DFT results

MgNi2Al (space group Fm-3m), (110) surface, 10.3 Å film
functional: GGA-PBEsol
work function: 4.3 eV

AlMoV$_4$ (space group P4/mmm), neutral vanadium-on-Al antisite, supercell size: 24 atoms
functional: GGA-PBEsol
electronic density of states near the Fermi level (within about 0.4 eV): 1.058 states/eV per atom